Calculated properties

Formula, System, Functional, Remark, ¹¹⁵In C_Q [MHz], Quadrupolar asymmetry parameter ηQ
amorphous ternary oxide containing indium and zinc in a mole ratio of 5 to 1, "In atom (with a share of the trapped electrons; neighbours O at 2.09, 2.11, 2.16 and 2.19 Å; nearest metal Zn at 2.98 Å; 2.12 Å from the defect) at an O vacancy (charge 0; the missing O was bonded to 3 In and 1 Zn; nearest metals In at 2.1 Å, Zn at 2.1 Å, In at 2.1 Å, In at 2.4 Å and In at 3.8 Å)", LAK on r2SCAN geometries, "such values missed their lab check, which had only other elements; a learned potential made the glass; it may ionize in a larger cell", 149, 0.67
amorphous In-Ga oxide (In:Ga = 1:2), "In atom (with a share of the trapped electrons; neighbours O at 2.19, 2.21, 2.26, 2.29 and 2.44 Å; nearest metal Ga at 2.58 Å; 2.74 Å from the defect) at interstitial H (charge -1; as a hydroxyl; nearest metals Ga at 2.4 Å, In at 2.7 Å, Ga at 2.8 Å, Ga at 3.1 Å and Ga at 3.2 Å)", r2SCAN, "such values missed their lab check, which had only other elements; a learned potential made the glass; metals trap two of the electrons, and in HSE06 such forms are almost never as stable as charge +1; includes a lasting rearrangement of the glass", -177, 0.79